Simulation summary

RbNaTe5 (No. 8) by hybrid DFT (HSE06) -> computed energy band gap 0.47 eV
BaRhAs2 (No. 63), (0 1 0) facet by DFT (r2SCAN) -> non-dissociative H2O adsorption energy with the r2SCAN functional -0.76 eV
Ba2BeP2 (No. 72), (0 1 0) facet by the study of adsorption in HSE06+D4 (starting from r2SCAN's structures) -> O adsorption energy (HSE06+D4) -0.11 eV, S adsorption energy (HSE06+D4) -1.68 eV, HSE06-D4 adsorption energy of O relative to that of S 1.57 eV
AgMoO2(PO4) (No. 14), point defect Sb_Mo by the study of a defect (r2SCAN, against HSE06's band edges) -> defect formation enthalpy at mid-gap E_F under the growth conditions most favourable to the defect 1.75 eV
Ca3Ni2Al9 (Immm) by r2SCAN+rVV10 -> net magnetic moment μ 0.00 Bohr magnetons per atom
Nb6V3Ni3C2 (No. 44) by DFT (r2SCAN) -> incompressibility 226 GPa
Zr4Sn2CN (No. 51) by DFT (r2SCAN) -> density 7.39 g/cm^3, formation energy ΔE_cp relative to the most competing phases 14 meV per atom, cohesive energy 6.26 eV per atom, density of states at the Fermi level 0.39 per eV per atom
Tl3GdI6 (No. 14) by DFT (r2SCAN) -> density 5.79 g/cm^3, formation energy ΔE_cp relative to the most competing phases 1 meV per atom, cohesive energy 2.88 eV per atom